DFT results

compound; space group; case; expt.; method; result
PtZn8; I4/mmm; -; -; vdW-DF3-opt2; density of electronic states g(E) within roughly 0.4 eV on either side of the Fermi level 0.276 states/eV per atom
YScAsTe; R3m; -; -; SevenNet-0 (machine-learned potential); E_form -1.41 eV atom⁻¹
tetragonal MgCdHgTe3; No. 115; neutral Mg-on-Hg antisite defect (Mg(Hg)) (site 2 of 2), 24 atoms per supercell, pure elements as reference; -; PET-OMat-S (machine-learned potential); formation enthalpy -1.45 eV
tetragonal BZrN2Cl(100) surface; No. 119; film 7.8 angstroms in thickness; -; DFT (PBEsol); surface energy per unit area 0.69 J/m^2
cubic Cs2NaScH6; No. 225; -; -; hybrid DFT (HSE06); E_form -0.34 eV atom⁻¹
trigonal CsNaPbF6; No. 149; In on the Pb site (In(Pb)), x_In = 16.7%; -; DFT (r2SCAN); "net magnetic moment of the simulation cell (spin only) 1 Bohr magnetons; largest single-site spin moment (m_max) 0.155 Bohr magnetons"
IrGaAl4; I41/amd; (010) surface, 4.2 Å film; -; r2SCAN+rVV10+SOC; E_vac − E_F 4.51 eV
TiNb2Ru6Al3; Immm; (001) surface, 19.4 Å film; -; DFT (PBEsol); surface energy per unit area 2.72 J/m^2
tetragonal Fr5HF4(110) surface; No. 87; film 13.7 angstroms in thickness; -; HSE12+SOC; EA 0.60 eV
ilmenite CdSnO3; -; Sc on the Sn site (Sc(Sn)), 1 out of 8; undoped CdSnO3 (ilmenite, R-3): band gap = 3.07 eV; DFT (r2SCAN); "calculated maximum gap around the Fermi energy 1.901 eV; calculated energy gap between occupied and unoccupied states 0.000 eV"
orthorhombic In3AsS2(010) surface; No. 71; film 11.1 angstroms in thickness; -; hybrid DFT (HSE06); E_vac − E_F 3.82 eV
monoclinic InGaSSe; No. 12; neutral Ga monovacancy (V(Ga)), 24-atom host supercell; -; r2SCAN+D3(BJ); "calculated maximum gap around the Fermi energy 1.107 eV; calculated energy gap between occupied and unoccupied states 0.259 eV"
tetragonal LaAu2In2; No. 139; -; -; DFT (r2SCAN); E_form -0.71 eV atom⁻¹
monoclinic PbGeI4; No. 12; Al on the Pb site (Al(Pb)), x_Al = 25%; -; BEEF-vdW; "net magnetic moment of the simulation cell (spin only) 0.998 Bohr magnetons; largest single-site spin moment (m_max) 0.231 Bohr magnetons"
tetragonal RhNiZn2; No. 123; neutral Zn-on-Rh antisite defect (Zn(Rh)), 32-atom host supercell; -; OFR2; density of electronic states g(E) within roughly 0.4 eV on either side of the Fermi level 0.342 states/eV per atom
monoclinic K2HOBr(100) surface; No. 11; film 19.0 angstroms in thickness; -; DFT (r2SCAN); calculated energy band gap 4.05 eV